DFT results

Q: What does vdW-DF-cx give for a trigonal Ag2In3(10-10) slab (#164) (8.1-Å-thick slab)?
A: The work function is 3.95 eV.

Q: What does PBE+D3 give for a rhombohedral HgIn(11-20) slab (#166) (11.1-Å-thick slab) (remark: doubtful: it includes the strain energy of another functional's geometry)?
A: The surface energy σ is 0.54 J/m².

Task: estimate the LAK result for a R8 Si(10-11) slab (#148) (19.8 Å thick hydrogen-passivated film).
Answer: IP 4.34 eV

Task: estimate the WC result for a hexagonal BiPd(11-20) slab (#194) (4.3-Å-thick slab).
Answer: density of states N(E) averaged over approximately EF ± 0.2 eV 0.631 states/eV per atom

Task: estimate the PBEsol result for the (11-20) surface of PbCdTe2 (R-3m) (4.4 Å film).
Answer: IP 4.90 eV

Q: What does PBE give for the (10-10) surface of dhcp K (P63/mmc) (12.2 Å film)?
A: The avg. NN distance rNN is 4.616 angstrom, the film thickness (nucleus to nucleus) is 10.44 angstrom and the shortest interatomic distance is 4.613 angstrom.

Task: estimate the PBE+D3 result for a Zn-on-Li substitution in rhombohedral LiAlPI (#160) (1 out of 7).
Answer: density of states N(E) averaged over approximately EF ± 0.4 eV 0.182 states/eV per atom

Task: estimate the PBE result for ScCoSi (Pnma).
Answer: density of states N(E) averaged over approximately EF ± 0.4 eV 0.549 states/eV per atom

Task: estimate the PBE result for trigonal CaAl2PbSi (#156).
Answer: density of states N(E) averaged over approximately EF ± 0.2 eV 0.251 states/eV per atom

Q: What does PBE give for monoclinic BaSrCa2F8 (#10)?
A: The atomic volume is 16.0 Å³ per atom.

Q: What does PBEsol give for an orthorhombic TeO2(0 1 0) slab (#19) (9.9-Å-thick slab)?
A: The surface energy σ is 0.38 J/m².

Task: estimate the PBE result for an In-on-Ta substitution in hexagonal TaSiC2 (#186) (1 out of 8).
Answer: density of states N(E) averaged over approximately EF ± 0.4 eV 0.328 states/eV per atom